Computed values

compound; symmetry; case; method; result
Zr₃Co; Cmcm; (010)-oriented surface, Zr-terminated, with 2 Zr beneath; DFT-r2SCAN; local moment on the cobalt atoms nearest the surface 0.13 μB
EuPd₂Si₂; I4/mmm; (103)-oriented surface, Pd-terminated, with Si beneath; DFT-r2SCAN; local moment on the europium atoms nearest the surface 6.82 μB
V₂P₄S₁₃; P-1; (10-1)-oriented surface, terminated by 7 S, with 2 S beneath; r²SCAN+rVV10; local moment on the vanadium atoms nearest the surface 1.71 μB
LaFe₃(BO₃)₄; R32; (01-12)-oriented surface, terminated by half a plane of O, with FeB, half a plane of O and O beneath; r²SCAN+U; local moment on the iron atoms nearest the surface 3.79 μB
VAuGa; P4/nmm; (100)-oriented surface, terminated by half a plane of VAuGa, with VAuGa beneath; DFT-r2SCAN; local moment on the vanadium atoms nearest the surface 2.31 μB
Sr₂Cr₃O₈; P-1; (010)-oriented surface, O-terminated, with O and Sr beneath; r²SCAN+U; local moment on the chromium atoms nearest the surface 1.54 μB
Ca₂MnIr₃; R-3m; (10-11)-oriented surface, terminated by half a plane of Ir, with Ca beneath; DFT-r2SCAN; local moment on the manganese atoms nearest the surface 3.69 μB
NpBe₁₃; Fm-3c; (100)-oriented surface, terminated by half a plane of Np, with 2 Be beneath; DFT-r2SCAN; local moment on the neptunium atoms nearest the surface 3.85 μB
K₂NaMnO₄; Fddd; (001)-oriented surface, K-terminated, with Na beneath; r²SCAN+U; local moment on the manganese atoms nearest the surface 1.54 μB
FeV₂S₄; C2/m; (110)-oriented surface, S-terminated, with V beneath; DFT-r2SCAN; "local moment on the vanadium atoms nearest the surface 1.11 μB; local moment on the iron atoms nearest the surface 3.29 μB"
MnGa2Se4; P-42m; (101) surface, ending in half a plane of GaSe2 over Se; r²SCAN+rVV10; local moment on the manganese atoms nearest the surface 4.24 μB
trirutile Fe₂TeO₆; -; (100)-oriented surface, terminated by 3 O, with Fe₂Te beneath; r²SCAN+U; local moment on the iron atoms nearest the surface 3.72 μB